crystal	case	theory	lower bound on the imaginary frequency of the transition state [cm^-1]
tetragonal α-cristobalite SiO₂(101) slab covered by 2.4 OSi(CH3)3 and 2.4 OH per nm²	etch step (*O)Si(CH3)3 + HF(g) + H2O(g) → (*O)SiF(CH3)2 + CH4(g) + H2O(g) (HF replacing CH3, with H2O as the proton's relay), surface area of 1.63 nm² per cell	r2SCAN+rVV10	935